Q: What does LDA on r2SCAN+rVV10 geometries give for an isolated TiO₂(100) slab of 2 cation planes built from the α-PbO₂-like Pbcn phase (bare slab, Miller indices for a 4.5 × 5.5 × 4.9 Å cell) (remark: not checked against measurements; the film left that phase as it relaxed, and what it became depends on the search; these methods wrongly put other TiO2 phases below rutile)?
A: The energy relative to the bulk rutile (P42/mnm) phase is 1157.5 meV per cation.